DFT results

Calculations on an In atom (bonded to 6 O at 2.08 to 2.36 Å) in a-InGaO (In:Ga = 1:2) (defect-free, quenched sample 1) with HSE06 on r2SCAN geometries (remark: such values missed their lab check, which had only other elements; a learned potential made the glass; the sign means little, as η is near 1) yield a C_Q(¹¹⁵In) of -234 MHz.
With r2SCAN+rVV10, we obtain for the reaction Hf(NMe2)4 → C8H23HfN4* + H* (by C-H scission; Hf(NMe2)4 = tetrakis(dimethylamido)hafnium) at a full inhibitor layer of chlorotrimethylsilane (bound by SiMe3Cl → SiC3H8Cl* + ½ H2; 1.9 per nm²) on Ru (0001), bare (1.57 nm² cell) (remark: not checked against measurements; an unconfirmed saddle; other bonds change too; the inhibitors move aside, over an unknown barrier) an ETS relative to the separated reactants of -1.87 eV and a transition-state destabilization by the inhibitor (positive if raised), inhibited minus uninhibited surface at their respective best sites of 1.70 eV.
Calculations on Si on Ge's site in diamond-cubic Ge [Fd-3m] (neutral) with r2SCAN + T-matrix and Boltzmann transport (remark: this method missed its lab check) yield a critical defect concentration for a 10% drop in κL at 300 K of 8.3e+19 cm^-3.
Calculations on a free-standing (010) film of 4 cation layers cut from polar orthorhombic (Pca21) HfO2 (polar axis c, bare) with HSE06 on r2SCAN+rVV10 geometries (remark: not checked against measurements; it may have no barrier to the lower form; only metastable) yield a γ_surf (mean of both faces) of 1.91 J m-2, an energy above the bulk monoclinic (P21/c) polymorph of 857.5 meV per cation and an absolute vacuum-level difference between the two surfaces of 0.00 eV.
With r2SCAN+rVV10//rev-vdW-DF2, we obtain for *CHCHC → *C2H2 + *C on β-Mo2N(001) (Mo/N-terminated) (remark: not checked against measurements) a reaction energy relative to isolated adsorbed species, without coadsorbate interactions of -1.07 eV.
Calculations on an In atom (neighbours O at 2.08, 2.11, 2.12, 2.19 and 2.27 Å; nearest metal Ga at 2.93 Å; 5.14 Å from the defect) at an O vacancy (charge +1; the missing O was bonded to 1 In, 2 Ga and 1 Zn; nearest metals Ga at 2.0 Å, In at 2.4 Å, Ga at 2.5 Å, Ga at 2.8 Å and Zn at 2.9 Å) in amorphous InGaZnO4 (a-InGaZnO4) with LAK on r2SCAN geometries (remark: a learned potential made the glass; it may ionize in a larger cell; this form is never the stable one in HSE06) yield a s contribution to the local spin moment in the PAW sphere of 0.004 electrons, a p-orbital spin population in the atom's PAW sphere of 0.003 electrons and a d-orbital spin population in the atom's PAW sphere of 0.001 electrons.
With r²SCAN, we obtain for an In atom (with a share of the trapped electrons; neighbours O at 2.13, 2.16, 2.18 and 2.23 Å; nearest metal Zn at 3.03 Å; 1.96 Å from the defect) at an O vacancy (charge 0; the missing O was bonded to 3 In and 1 Zn; nearest metals Zn at 1.9 Å, In at 2.0 Å, In at 2.1 Å, In at 2.3 Å and In at 3.7 Å) in amorphous In-Ga-Zn oxide (In:Ga:Zn = 4:1:1) (remark: not checked against measurements; a learned potential made the glass; it may ionize in a larger cell; with the core hole its sign may differ) an initial-state indium 1s core-electron binding energy minus its mean value in the film without defects of 0.48 eV and an initial-state indium 1s core-electron binding energy minus that of the same atom without the defect of 0.28 eV.
Calculations on Pt substituting for Ga in wurtzite gallium mononitride (charge 0, spin 3/2, about C3v symmetry, nucleus: Ga with 4 N at 1.94 to 1.95 Å, 6.38 Å from the atom with the most spin, mean of 6 alike) with PBEsol on HSE06 geometries (remark: the isotropic part lacks core polarization) yield an isotropic hf interaction constant a of ⁶⁹Ga of 2.30 MHz and a ⁶⁹Ga anisotropic hyperfine parameter b (A∥ = a + 2b) of 0.28 MHz.
Calculations on lithium metaniobate [R3c, no. 161] (LiNbO3-type structure, in tension along [10-11], other stresses relaxed) with HSE06 on r2SCAN geometries (remark: the structure may change to another form before the highest stress; past the first instability in r2SCAN; on a coarse k-mesh that may miss the band edges) yield a band gap at the r2SCAN maximum stress of 5.16 eV.
Calculations on a free-standing (100) film of 6 cation layers cut from monoclinic (P21/c) ZrO2 (bare) with HSE06 on r2SCAN+rVV10 geometries (remark: not checked against measurements; the k-mesh can miss a band edge) yield an Eea relative to the bulk conduction-band edge (mean of both sides) of 3.30 eV.
With r2SCAN+rVV10, we obtain for the reaction H2O(g) → OH* + H* (dissociative adsorption) at neighbouring atoms of two dimers in one row (bare Si and bare Si) on clean Si(001)-2×1 (2.36 nm² cell) (remark: not checked against measurements; the path was followed in a higher electronic state) a reaction energy with the separated reactants as the zero of energy, to the product of -2.62 eV.
With HSE06, we obtain for Gd,Ti-codoped m-ZrO2 (P21/c), 6.25% Gd and 3.12% Ti per cation site, compensating V_O on 1.56% of O sites (stress-free, one quasi-random Zr29Gd2TiO63 cell) (remark: not checked against measurements) a mean high-frequency relative permittivity of 4.47.
Calculations on Si0.5Ge0.5(100)-(2×1), with one H on each dimer atom, after replacing 0.8 H per nm² by Br (1.23 nm² cell) with r2SCAN+rVV10 (remark: one random arrangement of the alloy; this method missed its lab check on level shifts) yield a highest occupied state of the slab relative to the vacuum level of -5.23 eV and an absolute conduction band edge energy of the slab (vacuum scale) of -3.79 eV.
With optB88-vdW//r2SCAN+rVV10, we obtain for the reaction [C5H13O2Si]* + Hf(OtBu)4 → OtBu* + [C5H13O2Si]Hf(OtBu)3* (Hf(OtBu)4 = tetrakis(tert-butoxo)hafnium) at a full inhibitor layer of trimethoxy(propyl)silane (bound by Si(nPr)(OMe)3 → SiC5H13O2* + CH2O* + ½ H2; 2.0 per nm²) on W (110), bare (1.48 nm² cell) (remark: not checked against measurements; from a constrained structure, not a true saddle) an ETS relative to the separated reactants of 3.89 eV and an energy barrier with respect to the adsorbed state of 5.30 eV.
Calculations on an O vacancy near the interface, SiO2 on Si3N4 (0.4 Å into the amorphous SiO2 from interface 1, at a site bonded to 2 Si) with HSE06 (remark: one site in one model; the carrier is trapped on other atoms nearby; this method missed its lab check) yield a defect level (-1/-2) above EV of a-SiO2 of 6.23 eV and a trap level (-1/-2) below EC of a-SiO2 of 1.24 eV.
Calculations on the gas-phase dissociation AsH2I⁺ → AsH2 + I⁺ with ωB97M-V//ωB97X-D3(BJ) (remark: not checked against measurements; the ion may have a lower form) yield a dissociation energy D_0 of 2.96 eV.
Calculations on polar orthorhombic (Pca21) HfO2 with Pb on 3.12% of the cation sites and compensating vacancies on 1.56% of the O sites (stress-free, one quasi-random Hf31PbO63 cell, single domain, axis 1 the long one and 3 along the polarization as counted from fluorite) with r²SCAN (remark: not checked against measurements) yield a piezoelectric charge constant d33 of -1.4 pm/V, a piezoelectric charge constant d31 of -3.9 pm/V, a piezoelectric charge constant d32 of -2.3 pm/V, a piezoelectric charge constant d15 of -3.4 pm/V, a piezoelectric charge constant d24 of 6.5 pm/V and a clamped-film piezoelectric coefficient d33,f along c of -3.11 pm/V.
Calculations on the F-loss channel forming MoFCl2⁻ in DEA to gaseous MoF2Cl2 with r2SCAN-D4//ωB97X-D3(BJ) (remark: not checked against measurements) yield a thermodynamic threshold energy at 0 K of 2.84 eV.
Calculations on the reaction O-H* + Ru(EtCp)2 → O-Ru(EtCp)* + EtCpH (Ru(EtCp)2 = bis(ethylcyclopentadienyl)ruthenium) at a full inhibitor layer of CF3COOH (bound by CF3COOH + OH* → C2O2F3* + H2O; 3.4 per nm²) on amorphous SiO2 with 4.1 OH per nm² (1.45 nm² cell) with ωB97M-V//r2SCAN+rVV10 (remark: not checked against measurements; one patch of a glass that a learned potential made; the slab has a lower form) yield a reaction energy to the adsorbed products, relative to the separated reactants of 1.67 eV.
Calculations on HOAc on an otherwise adsorbate-free Ni(111) facet (coverage 1.20 per nm², intact) with r2SCAN+rVV10 (remark: this method missed its lab check) yield an electronic adsorption energy ΔE_ads, exothermic negative of -0.91 eV.
With r2SCAN + transition-state theory with a kT/h prefactor, we obtain for a •N≡Ga3 center near the interface of Al2O3 on GaN(0001) (1.1 Å into the GaN from interface 2, the N face, (000-1), of GaN against Al2O3, total charge +1, reaction: among the atoms of N-H + H on an anion, a step that breaks N-H and O-H and forms N-H, Al-O and O-H) (remark: one path at one site in one model; a more direct path may be much lower; the reactants have a lower arrangement; not checked against measurements) a log₁₀ of the forward reaction rate (s⁻¹) including zero-point energy at 125 °C of 4.2 and a log₁₀ of the forward reaction rate (s⁻¹) including zero-point energy at 400 °C of 8.0.
Calculations on an N vacancy near the interface of Al2O3 on Al0.25Ga0.75N(0001) (1.5 Å into the Al0.25Ga0.75N from interface 1, the Ga face, (0001), of Al0.25Ga0.75N against Al2O3, at a site bonded to 1 Al + 3 Ga, Fermi level at the VBM of Al0.25Ga0.75N, against N2 molecules) with HISS (remark: one site in one model; not checked against measurements) yield a formation energy of the defect with charge q = 0 of 4.93 eV, a formation energy of the defect with charge q = -1 of 8.81 eV, a formation energy of the defect with charge q = -2 of 13.69 eV and a formation energy of the defect with charge q = -3 of 18.59 eV.
With RPBE on r2SCAN geometries, we obtain for Ag on W's site in amorphous W36Si14N50 (mean over sites) (remark: not checked against measurements; a learned potential made the glass; some hops end in hardly any well; some hops differ from the host atom's; only 1 site gave a value; sites were chosen for an easy hop of the host's atom) an Ea(vacancy hop) − Ea(W self-hop), from barrier difference minus vacancy binding of -1.07 eV.
Calculations on a single gas-phase pair of neutral He and F atoms (lowest electronic state found, classical scattering by the repulsive part of the potential, by centre-of-mass energy) with scalar-relativistic ωB97M-V (remark: not checked against measurements) yield a transport cross section at 100 eV of 0.595 Å², a transport cross section at 300 eV of 0.272 Å², a transport cross section at 1000 eV of 0.0912 Å² and a transport cross section at 3000 eV of 0.0245 Å².